{"formula": "wolframite-type GaTaO4", "case": "+1% (010) biaxial strain", "xc": "DFT-r2SCAN", "remark": "doubtful", "hole mass (harmonic mean over directions) [m_e]": 2.359}
{"formula": "CrGa2", "sg": "P6/mmm", "xc": "DFT-r2SCAN", "net magnetic moment [μB per atom]": 1.10}
{"formula": "HfAl8", "sg": "I4/mmm, tetragonal", "xc": "DFT-HSE06", "remark": "without LO-TO splitting", "highest zone-center phonon frequency [cm⁻¹]": 302}
{"formula": "Ca3Hg2As4", "sg": "C2/m, monoclinic", "xc": "DFT-PBEsol", "elastic Debye temperature [K]": 237.9}
{"formula": "C6H8Cl6Cu2N4", "sg": "P-1", "case": "-2.4% biaxial strain in the (001) plane", "xc": "r2SCAN+D3(BJ)", "remark": "not the ground state", "largest spin moment on one atom [μB]": 0.580, "energy relative to the unstrained cell [meV/atom]": 2.087, "mean in-plane stress, positive in tension [GPa]": -1.113}
{"formula": "Y2Mn2Ga2B", "sg": "C2/m, monoclinic", "xc": "DFT-PBEsol", "remark": "without LO-TO splitting", "highest zone-center phonon frequency [cm⁻¹]": 581}
{"formula": "C16H4Cl4N4", "sg": "P-1, triclinic", "case": "at 1 gigapascals", "xc": "HSE06+D3", "longest distance from Cl to its first shell of neighbours [Å]": 1.702, "change in volume [%]": -7.489}
{"formula": "PtNiSi", "sg": "P4/nmm", "xc": "RPA@r2SCAN", "formation energy [eV per atom]": -0.58}
{"formula": "Li2Pb2Se3", "sg": "C2/m, monoclinic", "xc": "DFT-PBEsol", "remark": "without LO-TO splitting", "highest zone-center phonon frequency [cm⁻¹]": 372}
{"formula": "YCr2Si2", "sg": "I4/mmm, tetragonal", "case": "-2% (001) biaxial strain", "xc": "PBEsol+SOC", "net magnetic moment [μB per atom]": 0.00}
{"formula": "SrPtSbAs", "sg": "Cm, monoclinic", "xc": "DFT-r2SCAN", "density of states within about 0.4 eV of the Fermi level [states/eV per atom]": 0.313}
{"formula": "BeCd6Se7", "sg": "R3, rhombohedral", "xc": "DFT (LDA)", "remark": "doubtful: it includes the strain energy of another functional's geometry", "formation energy [eV per atom]": -0.54}